| Crystal | Symmetry | Case | Method | Remark | Result | experiment |
|---|---|---|---|---|---|---|
| IrMn₃ (101̄0) | P6₃/mmc, hexagonal | 8.9 Å film | RPBE | doubtful | computed band gap Eg 0.00 eV | bulk IrMn3 (L12 (AuCu3 type), Pm-3m): band gap 0 eV (metallic, no gap) |
| ReMo₃S₈ | Pmm2, orthorhombic | point defect V_Mo[0] (site 2 of 3), 24-atom cell | PBE+D3(BJ) | - | average nearest-neighbor outward relaxation at the defect site -0.077 Å; maximum host-atom displacement Δr_max 0.123 Å | - |